Calculated properties

formula & system & functional & remark & result \\
\hline
(EtCp)Rh(COD)/CH₃CH₂OH thermal ALD process for Rh on Rh(111) & doses: 10 Pa for 2 s then 100 Pa for 10 s, with 5 s purges, cod: 1,5-cyclooctadiene & a mean-field microkinetic model on r2SCAN+rVV10//rev-vdW-DF2 (worse than guessing on published processes) & this model missed its lab check; the model has no sink for the precursor's carbon, so any that stays limits growth; the slab's lower magnetic state isn't used; no growth of Rh, with solid C favoured; that may be false, as this functional puts deposition too far uphill & net Rh growth per cycle at 100 °C 0.00 atoms/nm²; net Rh growth per cycle at 200 °C 0.00 atoms/nm²; net Rh growth per cycle at 300 °C 0.00 atoms/nm²; net Rh growth per cycle at 400 °C 0.00 atoms/nm² \\
thermal ALD of RhSi on Si-terminated MnP-type RhSi(011) (axes b < a < c) from RhCl3, then Si3H8 & doses: 10 Pa for 2 s then 100 Pa for 10 s, with 5 s purges & a mean-field microkinetic model on r2SCAN+rVV10//rev-vdW-DF2 (worse than guessing on published processes) & this model missed its lab check; growth from the precursor alone may be false; some by-products' volatility is assumed; saturation is unsure, as dense layers rebuild the surface; self-limited growth & net Rh growth per cycle at 100 °C 3.0 atoms/nm²; net Si growth per cycle at 100 °C 2.4 atoms/nm² \\